Compound  Symmetry  Case  Method  Remark  Result
AlN (10-10) bearing one NH2 on every topmost Al atom and one H on every topmost N atom  -  recoil ejection of Al(NH2) from the surface, kick along the outward normal to the group Al(NH2) as a whole, which has 3 Al-N bonds to the surface and whose Al lies 2.49 Å below the highest atom, 0.93 nm² cell at 0 K, one trajectory after a recoil of 17.25 eV  r2SCAN molecular dynamics  -  kinetic energy of the Al(NH2) along the normal (at 62.3 fs) 2.54 eV; kinetic energy of the Al(NH2) along the normal (at 78.66 fs) 2.06 eV; kinetic energy of the Al(NH2) along the normal (at 94.94 fs) 2.12 eV
H adatom on the Al-terminated NiAl(100) surface  -  1.5 H atoms/nm², most stable site  BEEF-vdW on rescaled rev-vdW-DF2 geometries  the same calculation in rev-vdW-DF2 missed its lab check on pure metals; the clean slab may be magnetic  adsorption energy (H taken from gaseous ½ H2, negative if exothermic) -0.49 eV
OOH adsorbed on Ir(111) precovered with 1.9 (MeCp) per nm²  -  1.61 nm² cell  r2SCAN+rVV10//rev-vdW-DF2  the same calculation in rev-vdW-DF2 missed its lab check on clean surfaces; an adsorbed state may be short-lived  formation energy (against H2O(g) and H2(g)) 3.01 eV
pristine (-111) facet of m-HfO2  -  surface Hf atom (bonded to 6 O, and to O of the adsorbate; 0.8 Å below the adsorbate-free surface's top heavy atom) beside intact adsorbed Si(OEt)4, coverage 0.76 per nm²  r2SCAN ΔSCF on r2SCAN+rVV10 geometries  its lab check passed, but had no case like this; less sure for a transition metal in a compound  core-level Hf 4f7/2 binding-energy shift (relative to the substrate's own line) -0.14 eV; initial-state part of the Hf 4f7/2 shift (relative to the substrate's own line) -0.27 eV; final-state (screening) part of the Hf 4f7/2 shift (relative to the substrate's own line) 0.13 eV
Q³ α-cristobalite SiO2(101) surface (4.9 SiOH nm⁻²)  -  band of the O-H stretch of weakly hydrogen-bonded OH bonded to Si (the lower in wavenumber of 2 such; one mode per cell) at the reacting site before the step O-H* + Hf(MeCp)2Me(OMe) → O-Hf(MeCp)2(OMe)* + CH4, 1.6 nm² cell  DFT-PBEsol  not checked against measurements; rough, from few k-points  infrared intensity (per cell, summed over both in-plane directions) 540 km/mol
amorphous Si3N4 surface terminated with 4.3 NH2 and 4.3 NH groups per nm²  -  band of the symmetric N-H stretch of hydrogen-bonded NH2 bonded to Si (one mode per cell) at the reacting site after the step N-H* + Hf(NMe2)4 → N-Hf(NMe2)3* + HNMe2, 1.2 nm² cell  DFT-PBEsol  not checked against measurements; one small patch, and a learned potential made the glass; the product may have lower forms; rough, from few k-points  infrared intensity (per cell, summed over both in-plane directions) 130 km/mol
a single Ni adatom on Cu(110) under 1.5% of biaxial compression  -  -  RPBE  not checked against measurements  hopping diffusion barrier in the second easiest direction 1.457 eV; barrier for exchange with a surface atom 0.245 eV
clean (101)-oriented anatase-type TiO2 surface  -  surface O atom (bonded to 2 Ti, and to Hf of the adsorbate; level with the adsorbate-free surface's top heavy atom; one of 2 alike) beside intact adsorbed HfCl4, coverage 0.86 per nm²  r2SCAN+rVV10  -  shortest bond length O-Ti 1.92 Å; longest bond length O-Ti 2.01 Å; bond length O-Hf (to the adsorbate) 2.07 Å
(110) ZnF2 with one additional ZnF2 unit  -  reaction Zn* + 2 F* + HBr(g) → ZnFBr(g) + HF(g) at the added Zn atom (originally bonded to 5 F), 1.65 nm² cell  rev-vdW-DF2//r2SCAN+rVV10  r2SCAN+rVV10 missed its lab check on which materials etch  overall reaction energy per atom removed 1.01 eV
Si(100)(2×1)-H, one H atop each dimer atom  -  etch step Cl(g) → Cl (on its neighbour Si), with the surface's Si-Si parted (the first reaction of Cl• near the Si-Si back bond of (*Si)2(*SiH)SiCl), 1.18 nm² cell  HSE06-D3(BJ)//r2SCAN+rVV10  this method missed its lab check on barriers; a barrierless path may exist; another bond may react more easily; its electronic state is in doubt; semilocal DFT tends to lower or remove radicals' barriers; the etchant has already bound at the start; the path was followed in a higher electronic state; the saddle covers only part of the step; the saddle may be that of another motion  reverse barrier 0.50 eV
TiSi2  No. 63  decohesion between adjacent (011) planes, C49 structure, axes a < c < b, a corrugated cut whose sides interlock by 0.40 Å, with Si outermost on both sides  r2SCAN+rVV10 on r2SCAN geometries  not checked against measurements  relaxed work of separation (both faces together, in the 1×1 cell) 3.85 J/m²
isolated Ru(ads) at step B (triangular microfacet) of Hf(0001)  -  -  r2SCAN+rVV10  the adatom is metastable, as it's lower once it enters or rearranges the surface; the slab's magnetism may be an artefact  energy at the step's foot relative to the terrace -1.007 eV
a-InGaZnO (In:Ga:Zn = 3:2:1)  -  O atom (bonded to 2 In, 1 Ga and 1 Zn; 3.50 Å from the defect) at an O vacancy (charge +2; the missing O was bonded to 1 In, 1 Ga and 1 Zn; nearest metals Ga at 2.2 Å, In at 2.5 Å, Zn at 2.6 Å, In at 3.1 Å and Ga at 3.5 Å)  DFT-r2SCAN  such values missed their lab check; a learned potential made the glass  quadrupole coupling C_Q of ¹⁷O -2.76 MHz; field-gradient asymmetry η 0.81
clean rhodium (111) surface  -  reaction Pt(MeCp)Me3 → Pt(MeCp)Me2* + Me* (dissociative adsorption), 0.99 nm² cell  r2SCAN+rVV10  this method missed its lab check on barriers; a barrierless path may exist; a lower path may exist; r2SCAN+rVV10's magnetism here may be an artefact  activation barrier (from the adsorbed state) 0.62 eV; transition-state energy (relative to the separated reactants) -0.62 eV; reverse barrier 0.25 eV; overall barrier (largest rise from any state to a later one) 0.62 eV
cubic SrTiO3  Pm-3m  Bi on Sr's site  DFT-HSE06  a further charge may be stable  highest stable charge 1 e; lowest stable charge 0.00 e
gaseous Cp  -  name: cyclopentadienyl radical  binary-encounter-Bethe (BEB) theory on Hartree-Fock orbitals with an ωB97M-V threshold  not checked against measurements  electron-impact ionization rate coefficient (Maxwellian electrons, kT = 2 eV) 4.6e-16 m³/s
cubic In2O3  -  bromine on the oxygen site (BrO), net spin 1 μB at charge +2 and 0 μB at charge +1  DD-r2SCAN  -  mass-weighted displacement ΔQ between the charge states (+2/+1) 4.90 amu^½ Å; largest displacement of an atom between the charge states (+2/+1) 0.29 Å
normal Si–Si bond plus one extra Cl atom near the interface of SiO2 with Si0.75Ge0.25(001) pseudomorphically strained to Si  -  1.6 Å into the Si0.75Ge0.25 from interface 1  DFT-r2SCAN  one site in one model; the passivant doesn't stay bonded at the defect; the defect moves or rebonds away from this site; its depth differs with its charge; the same calculation in HSE06 missed its lab check  transition level above valence band of Si0.75Ge0.25 (0/-1) 0.20 eV
reaction of the F⁻ anion with InCl2(H2O)–NHIn(OH)2(H2O) (model compound for InN) that cleaves the In–N linkage in water  -  3 further explicit waters, etchant at 1 mol/L, a path on which the metal first binds the new group  PBE0-D3(BJ)/SMD//B3LYP-D4  this method missed its lab check; the metal has fewer neighbors than in many solids, so may react far more easily than its film; the metal may hold too few waters; ωB97M-V's barriers on metals are below measured ones; forms with a further bridge, which can be much lower, were left out  Gibbs energy barrier at 25 °C (largest rise from the reactants or any minimum reached first) 68.8 kJ/mol; log10 of the Eyring rate per bond in s⁻¹ (25 °C, 1 mol/L of etchant) 0.7
beta-Ga2O3  -  niobium on the gallium site (NbGa), octahedral Ga site, charge +1, 1 unpaired electron, no free-carrier scattering, 1e20 defects/cm³, axes b < c < a  r2SCAN + T-matrix and Boltzmann transport  this method missed its lab check on dopants that give free carriers; the defect's scattering is probably a little low; leaves out scattering by the defect's spin or reorientation  lattice thermal conductivity at 300 K (along a) 13.2 W/(m K); lattice thermal conductivity at 300 K (along b) 20.9 W/(m K); lattice thermal conductivity at 300 K (perpendicular to a and b) 16.9 W/(m K)
bare α-Al2O3(0001)  -  recoil ejection of O from the surface, kick 50° from the outward normal at a random open azimuth to the O atom, which has 3 O-Al bonds to the surface and lies 0.14 Å below the highest atom, 1.37 nm² cell at 0 K  DFT-r2SCAN  not checked against measurements  frozen-atom removal energy (to take neutral O far away with every atom frozen) 9.41 eV
one Zr atom on free-standing monolayer 1H-MoS2 with a 21.8° tilt boundary of pentagons and heptagons, with Mo-Mo bonds  -  -  rev-vdW-DF2 on r2SCAN+rVV10 geometries  the same calculation in r2SCAN+rVV10 missed its lab check  binding energy (at its deepest site, against the free atom, positive if bound) 6.86 eV; energy relative to the free atom (at the transition state for passing through) -4.77 eV; energy relative to an adatom on the pristine sheet (at its deepest site) -3.46 eV; energy relative to an adatom on the pristine sheet (at the transition state for passing through) -1.36 eV
transition state 3 of HF/H3O⁺ attack on the Si-N bond of the SiBN model cluster SiF3-NHBH2 in water  -  3 further explicit waters, etchant at 1 mol/L, its parts already together, associative path; at this point: Si-N breaks  ωB97M-V/SMD//B3LYP-D4  -  Si-N Wiberg bond order (bond to the leaving group) 0.24; intrinsic atomic orbital charge on the central Si 2.12 e; intrinsic atomic orbital charge on the leaving N -0.82 e
a single Ni adatom on Ru(10-10)  -  -  DFT-PBEsol  the same calculation in r2SCAN+rVV10 missed its lab check on metal adatoms  adsorption energy from the free atom (negative if bound) -5.214 eV